Simulation summary

## ordered Mg₀.₇₅Cd₀.₂₅, slab model of the (0001) surface, about 10 Å thick, with Au for the outermost Cd
optB86b-vdW results
remark: doubtful
density of states within about 0.2 eV of the Fermi level: 0.422 states/eV per atom

## IrCoAl₂, slab model of the (110) surface, about 8 Å thick, with Ti for the outermost Al
GGA-PBEsol results
density of states within about 0.2 eV of the Fermi level: 0.781 states/eV per atom

## WSiGe [Cmmm, no. 65], (010) face, 8.0 Å film
r2SCAN meta-GGA results
density of states within about 0.2 eV of the Fermi level: 0.376 states/eV per atom

## ordered Ta₀.₅Nb₀.₅C [P4/mmm, no. 123], (110) face, 8.9 Å film
PW91 results
remark: doubtful
density of states within about 0.2 eV of the Fermi level: 0.414 states/eV per atom

## CaBi₂ [Cmcm, no. 63], (001) face, 6.8 Å film
GGA-PBEsol results
density of states within about 0.2 eV of the Fermi level: 0.954 states/eV per atom

## Ti₂CN [R3̄m, no. 166]
DFT-LDA results
density of states within about 0.2 eV of the Fermi level: 0.323 states/eV per atom
mean Fermi velocity: 6.118 10⁵ m/s

## D03 trimanganese silicide, (110) face, 5.9 Å film
GGA-PBEsol results
remark: doubtful
density of states within about 0.2 eV of the Fermi level: 0.904 states/eV per atom
spin polarisation near the Fermi level: 8.47 %
largest spin moment on one atom: 2.287 μB

## ordered Ta₀.₅Nb₀.₅N [P6̄m2, no. 187]
vdW-DF-cx results
density of states within about 0.2 eV of the Fermi level: 0.075 states/eV per atom

## HfNi, slab model of the (001) surface, about 8 Å thick, with Zr for the outermost Hf
optB88-vdW results
density of states within about 0.2 eV of the Fermi level: 0.823 states/eV per atom

## LaTiSi2 [Pmc21]
GGA-PBE results
density of states within about 0.2 eV of the Fermi level: 0.776 states/eV per atom

## FeB-type MnB [Pnma], (001) surface, 4.1 Å film
GGA-PBEsol results
remark: doubtful
density of states within about 0.2 eV of the Fermi level: 0.427 states/eV per atom
spin polarisation near the Fermi level: 41.45 %
largest spin moment on one atom: 2.526 μB

## CuSnAs₂ [I4̄2d, no. 122]
GGA-PBE results
density of states within about 0.2 eV of the Fermi level: 0.546 states/eV per atom

## HgIn [R-3m], (11-20) surface, 11.1 Å film
GGA-PBE results
density of states within about 0.2 eV of the Fermi level: 0.498 states/eV per atom

## Cr [Im-3m], (111) surface, 7.3 Å film
LDA (VWN) results
density of states within about 0.2 eV of the Fermi level: 0.977 states/eV per atom

## Au [Fm-3m], (001) surface, 12.2 Å film
DFT-LDA results
density of states within about 0.2 eV of the Fermi level: 0.273 states/eV per atom

## FeCoTe2 [P-4m2], sheet, 1 layer
DFT-LDA results
remark: doubtful
density of states within about 0.2 eV of the Fermi level: 0.668 states/eV per atom

## SrFe₂As₂ (Sr-122) [I4/mmm, no. 139]
DFT-LDA results
remark: doubtful
density of states within about 0.2 eV of the Fermi level: 0.641 states/eV per atom

## Ta₂NbSi₆ [C222, no. 21], (001) face, 6.6 Å film
r2SCAN meta-GGA results
density of states within about 0.2 eV of the Fermi level: 0.760 states/eV per atom

## CoNiSi₂ [P4/mmm, no. 123], (110) face, 5.9 Å film
GGA-PBE results
density of states within about 0.2 eV of the Fermi level: 0.533 states/eV per atom

## ordered Zr₀.₅Ti₀.₅C [R3̄m, no. 166], (112̄0) face, 8.0 Å film
GGA-PBE results
density of states within about 0.2 eV of the Fermi level: 0.397 states/eV per atom

## NbWCN [P3m1, no. 156], (112̄0) face, 5.8 Å film
DFT-LDA results
density of states within about 0.2 eV of the Fermi level: 0.632 states/eV per atom

## Ti3NbCN3 [R3m], (11-20) surface, 7.6 Å film
revPBE results
density of states within about 0.2 eV of the Fermi level: 0.484 states/eV per atom

## VWN₂ [Imm2, no. 44], (100) face, 5.6 Å film
vdW-DF-C09 results
density of states within about 0.2 eV of the Fermi level: 0.698 states/eV per atom

## PtAs₂ (platinum diarsenide), slab model of the (001) surface, about 11 Å thick, with Sb for the outermost As
DFT-LDA results
density of states within about 0.2 eV of the Fermi level: 0.448 states/eV per atom

## WMoSi4 [P4/mmm], (110) surface, 9.0 Å film
GGA-PBE results
density of states within about 0.2 eV of the Fermi level: 0.436 states/eV per atom

## PdNiGe2 [Pmc21], (010) surface, 12.0 Å film
GGA-PBEsol results
density of states within about 0.2 eV of the Fermi level: 0.457 states/eV per atom

## YB₆ (yttrium hexaboride) [Pm3̄m, no. 221], (111) face, 9.5 Å film
r2SCAN meta-GGA results
density of states within about 0.2 eV of the Fermi level: 0.074 states/eV per atom

## VSn₂ [Fddd, no. 70], (010) face, 7.1 Å film
GGA-PBEsol results
density of states within about 0.2 eV of the Fermi level: 0.934 states/eV per atom

## ordered HfTe₁.₅S₁.₅ [Pm, no. 6], nanosheet, 3 layers
PBE+D3(BJ) results
density of states within about 0.2 eV of the Fermi level: 0.186 states/eV per atom

## Cd [Fm-3m], (111) surface, 22.7 Å film
GGA-PBE results
remark: doubtful: the k-mesh, or the interpolation on it, may be too coarse
density of states within about 0.2 eV of the Fermi level: 0.304 states/eV per atom

## Pt₂Cu₃ [R3̄m, no. 166]
GGA-PBEsol results
density of states within about 0.2 eV of the Fermi level: 0.457 states/eV per atom

## K [Im-3m], (001) surface, 7.8 Å film
WC results
remark: doubtful
density of states within about 0.2 eV of the Fermi level: 0.883 states/eV per atom